Formula, System, Theory, Remark, Electronic energy of the singlet relative to the triplet [eV]
gaseous Ni(dmamp)⁻, "triplet, anion of: (1-dimethylamino-2-methyl-2-propoxo)nickel", PBE0-D3(BJ)//ωB97X-D3(BJ), "the singlet is spin-contaminated, so the true gap is probably about twice this; a ground state's spin is unsure", 0.18